First-principles data

| Compound | Case | Method | Remark | Surface stress σ$_{s}$ parallel to the 5.27 Å side of the cell (+ tensile, − compressive) [N/m] | Surface stress f$_{⊥}$ (perpendicular to the 5.27 Å cell edge, positive for tension) [N/m] | Magnitude of the shear component of the surface stress along the 5.27 Å axis [N/m] |
|---|---|---|---|---|---|---|
| a free-standing (011) film of 12 cation layers cut from polar orthorhombic (Pca21) ZrO2 | polar axis c, with 3 H2O taken up on each face and 1 × (H⁺ taken off on the positive face and H⁺ added on the negative face) per 38 Å² cell | r²SCAN+rVV10 | not checked against measurements | -0.47 | 0.90 | 0.07 |